Computed values

With r2SCAN meta-GGA, we obtain for Ni₂AuIn₄ (space group R3̄m) an a-axis lattice constant of 4.202 angstrom, a length of lattice vector c of 27.05 angstrom, a mass density of 9.317 g/cm^3 and an average distance from each atom to its closest neighbor of 2.638 angstrom.
Calculations on Pt7In3 (space group C2/m) (+1.6% uniaxial strain along [010]) with r2SCAN meta-GGA yield an a-axis lattice constant of 14.47 angstrom, a b lattice parameter of 4.147 angstrom, a length of lattice vector c of 5.695 angstrom, a mass density of 17.09 g/cm^3, an average distance from each atom to its closest neighbor of 2.791 angstrom and a d_min(In–first shell) of 2.744 angstrom.
As measured, CaC2 (tetragonal, I4/mmm) has a density of 2.22 g/cm³ (298 K). Calculations on CaC₂ (space group P1̄) with DFT (PBEsol) yield an a-axis lattice constant of 3.833 angstrom, a b lattice parameter of 3.842 angstrom, a length of lattice vector c of 3.949 angstrom, a mass density of 2.291 g/cm^3 and an average distance from each atom to its closest neighbor of 1.691 angstrom.
Calculations on Ta₂Ir₅Co (space group Amm2) with r2SCAN meta-GGA yield an a-axis lattice constant of 4.417 angstrom, a b lattice parameter of 5.510 angstrom, a length of lattice vector c of 9.505 angstrom, a mass density of 19.84 g/cm^3, an average distance from each atom to its closest neighbor of 2.688 angstrom and a d_min(Co–first shell) of 2.680 angstrom.
Calculations on Mg₄SnTe₄Se (space group Cm) with HSE06 hybrid DFT yield an a-axis lattice constant of 23.49 angstrom, a b lattice parameter of 4.472 angstrom, a length of lattice vector c of 6.572 angstrom, a mass density of 3.942 g/cm^3, an average distance from each atom to its closest neighbor of 2.729 angstrom and an interaxial angle β in the conventional cell of 100.7 °.
With r2SCAN meta-GGA, we obtain for InGa₃AlSb₅ (space group Cm) (+1.5% [11̄00] uniaxial strain) an a-axis lattice constant of 7.741 angstrom, a b lattice parameter of 4.386 angstrom, a length of lattice vector c of 18.15 angstrom, a mass density of 5.230 g/cm^3, an average distance from each atom to its closest neighbor of 2.676 angstrom and a d_min(In–first shell) of 2.771 angstrom.
With r2SCAN meta-GGA, we obtain for Cd₅SSeTe₃ (space group R3m) an a-axis lattice constant of 4.483 angstrom, a length of lattice vector c of 54.96 angstrom, a mass density of 5.499 g/cm^3 and an average distance from each atom to its closest neighbor of 2.696 angstrom.
With DFT (PBEsol), we obtain for Ru3RhCo3 (space group R3m) an a-axis lattice constant of 2.602 angstrom, a length of lattice vector c of 43.79 angstrom, a mass density of 11.31 g/cm^3 and an average distance from each atom to its closest neighbor of 2.520 angstrom.
Calculations on Nb₃FeCu (space group Fmmm) (-2.25% (001) biaxial strain) with r2SCAN meta-GGA yield an a-axis lattice constant of 5.151 angstrom, a b lattice parameter of 8.313 angstrom, a length of lattice vector c of 14.62 angstrom, a mass density of 8.450 g/cm^3, an average distance from each atom to its closest neighbor of 2.461 angstrom and a d_min(Nb–first shell) of 2.501 angstrom.
Calculations on Y₂Re₂CSi₂ (space group C2/m) (12 GPa) with r2SCAN meta-GGA yield an a-axis lattice constant of 10.65 angstrom, a b lattice parameter of 3.904 angstrom, a length of lattice vector c of 6.744 angstrom, a mass density of 9.177 g/cm^3, an average distance from each atom to its closest neighbor of 2.247 angstrom and a d_min(Si–first shell) of 2.412 angstrom.
With r²SCAN+D3(BJ), we obtain for In2Ga2STe3 (space group P3m1) an a-axis lattice constant of 4.083 angstrom, a length of lattice vector c of 17.01 angstrom, a mass density of 5.303 g/cm^3 and an average distance from each atom to its closest neighbor of 2.616 angstrom.
Calculations on Ta₅Nb₄ (space group I4/mmm) (+3% [001] uniaxial strain) with r2SCAN meta-GGA yield an a-axis lattice constant of 9.812 angstrom, a length of lattice vector c of 3.404 angstrom, a mass density of 12.94 g/cm^3, an average distance from each atom to its closest neighbor of 2.861 angstrom, a d_min(Nb–first shell) of 2.846 angstrom and a longest center-to-vertex distance in the Nb coordination polyhedron of 2.884 angstrom.
Calculations on Pb4HgSe5 (space group I4/mmm) with r2SCAN meta-GGA yield an a-axis lattice constant of 4.348 angstrom, a length of lattice vector c of 30.22 angstrom, a mass density of 8.281 g/cm^3 and an average distance from each atom to its closest neighbor of 2.906 angstrom.
Calculations on Ga₅N₂P₃ (space group R3m) with r2SCAN meta-GGA yield an a-axis lattice constant of 3.602 angstrom, a length of lattice vector c of 44.20 angstrom, a mass density of 4.711 g/cm^3 and an average distance from each atom to its closest neighbor of 2.130 angstrom.
Calculations on CoVO₄ (space group Cmmm) (+2% (100) biaxial strain) with r2SCAN meta-GGA yield an a-axis lattice constant of 6.122 angstrom, a b lattice parameter of 6.372 angstrom, a length of lattice vector c of 2.885 angstrom, a mass density of 5.131 g/cm^3, an average distance from each atom to its closest neighbor of 1.878 angstrom and a d_min(O–first shell) of 1.859 angstrom.
With r2SCAN meta-GGA, we obtain for Ru₂Nb₂C₃ (space group C2/m) (-1% (010) biaxial strain) an a-axis lattice constant of 10.21 angstrom, a b lattice parameter of 3.253 angstrom, a length of lattice vector c of 5.163 angstrom, a mass density of 8.537 g/cm^3, an average distance from each atom to its closest neighbor of 2.075 angstrom and a d_min(C–first shell) of 2.035 angstrom.